Computed values

[DFT-HSE06] FePd2Au (P4/mmm), (110) surface, 3.9 Å film (remark: doubtful: it includes the strain energy of another functional's geometry): γ_surf = 1.37 J m-2
[PET-OMat-S (machine-learned potential)] ZrMoGe (Pnma), (001) surface, 8.3 Å film: γ_surf = 2.06 J m-2
[PET-OMAD-S (machine-learned potential)] Y3Ag2In (P4/mmm), (101) surface, 13.7 Å film: γ_surf = 1.18 J m-2
[DFT-PBEsol] K2CaSn2S4 (C2/m), (100) surface, 6.5 Å film: γ_surf = 0.29 J m-2
[DFT-HSE06] Sc5Pt4Sn (P4/mmm), (110) surface, 9.2 Å film (remark: doubtful: it includes the strain energy of another functional's geometry): γ_surf = 1.04 J m-2
[DFT (LDA)] dinickel silicide (P4/nmm), (100) surface, 5.1 Å film (remark: doubtful: it includes the strain energy of another functional's geometry): γ_surf = 2.28 J m-2
[vdW-DF2] HfNiSi3 (Cmmm), (100) surface, 5.8 Å film (remark: doubtful: it includes the strain energy of another functional's geometry): γ_surf = 0.95 J m-2
[DFT-PBEsol] Ga2AlPAs2 (Imm2), (010) surface, 7.9 Å film: γ_surf = 0.78 J m-2
[DFT-PBEsol] CoAg3Cu2 (P3m1), (11-20) surface, 6.8 Å film: γ_surf = 1.30 J m-2
[DFT-PBEsol] Zr2Ni3CuGa2 (P3m1), (11-20) surface, 10.2 Å film: γ_surf = 2.10 J m-2
[SevenNet-l3i5 (machine-learned potential)] LaRhNiSnSb (P4/nmm), (100) surface, 6.6 Å film: γ_surf = 0.89 J m-2
[MS-B86bl] Pb4SnSSe4 (I4/m), (110) surface, 13.5 Å film (remark: doubtful: it includes the strain energy of another functional's geometry): γ_surf = 0.19 J m-2
[DFT-r2SCAN] Ba2BiI (R-3m), (11-20) surface, 12.6 Å film: γ_surf = 0.50 J m-2
[PET-MAD-S 1.6 (machine-learned potential)] BaCaZnAs2 (Cmc21), (010) surface, 8.5 Å film: γ_surf = 0.70 J m-2
[MACE-MPA-0 (machine-learned potential)] HfNi4P2 (P4_2/mnm), (001) surface, 3.5 Å film: γ_surf = 1.84 J m-2
[r2SCAN+rVV10] NbRhNi (Amm2), (010) surface, 3.6 Å film: γ_surf = 2.84 J m-2
[DFT-PBEsol] LaInAl (P-6m2), (11-20) surface, 9.5 Å film: γ_surf = 1.12 J m-2
[r2SCAN+D3(BJ)-ATM+SOC] Ga2SSeTe (Cm), (010) surface, 9.7 Å film (remark: doubtful: it includes the strain energy of another functional's geometry): γ_surf = 0.40 J m-2
[WC] Ti3Ge2 (P4/mbm), (100) surface, 10.1 Å film (remark: doubtful: it includes the strain energy of another functional's geometry): γ_surf = 2.51 J m-2
[DFT-r2SCAN] Ca2FeN2 (C2/m), (001) surface, 11.2 Å film (remark: not the ground state): γ_surf = 1.21 J m-2
[DFT-PBEsol] K2NaSbO4 (I-4), (100) surface, 6.1 Å film: γ_surf = 0.29 J m-2
[BLYP] ε-dititanium nitride (P4_2/mnm), (001) surface, 6.0 Å film (remark: doubtful: it includes the strain energy of another functional's geometry): γ_surf = 2.34 J m-2
[DFT (LDA)] NiTi (P21/m), (100) surface, 11.3 Å film (remark: doubtful: it includes the strain energy of another functional's geometry): γ_surf = 2.44 J m-2
[DFT-r2SCAN] CrPdP (P-62m), (10-10) surface, 10.9 Å film: γ_surf = 1.35 J m-2
[DFT-HSE06] Hf2Zr2NbN5 (Imm2), (010) surface, 4.5 Å film (remark: doubtful: it includes the strain energy of another functional's geometry): γ_surf = 1.45 J m-2
[DFT-PBEsol] MgRh2Si (Fm-3m), (110) surface, 10.5 Å film: γ_surf = 1.52 J m-2
[PET-OMat-S (machine-learned potential)] Au8AgZn6 (R-3), (10-11) surface, 11.9 Å film (remark: doubtful: the cells may differ in a second way, such as a distortion that only some of them made, so their differences needn't come from the stated change): γ_surf = 0.50 J m-2
[r2SCAN+D3(BJ)] InGa3AlSb5 (Cm), (010) surface, 4.4 Å film (remark: doubtful: it includes the strain energy of another functional's geometry): γ_surf = 0.56 J m-2
[DFT-PBEsol] In2PAs (Cm), (010) surface, 6.3 Å film: γ_surf = 0.65 J m-2
[DFT-r2SCAN] IrB (P-6m2), (11-20) surface, 10.6 Å film: γ_surf = 2.33 J m-2
[r2SCAN+SOC] Sc2HfCu (P4/mmm), (110) surface, 8.9 Å film (remark: doubtful: it includes the strain energy of another functional's geometry): γ_surf = 1.39 J m-2
[r2SCAN+SOC] HfIr8 (I4/mmm), (100) surface, 8.2 Å film (remark: doubtful: it includes the strain energy of another functional's geometry): γ_surf = 3.09 J m-2